Si3Ge:In (P-4m2, [In] = 7.5×10²⁰ cm⁻³, 2.08% of Si sites), ordered alloy, periodic array of neutral dopants, site beside 2 Si and 2 Ge, at the undoped r2SCAN lattice, site symmetry mm2, no spin-orbit coupling by HSE06 on r²SCAN geometries (remark: this method missed its lab check; another form is close in energy, and other methods may prefer it) => optical effective mass (undoped host with as many holes in rigid bands) 0.348 m_e, unscreened plasma energy (undoped host with as many holes in rigid bands) 1.73 eV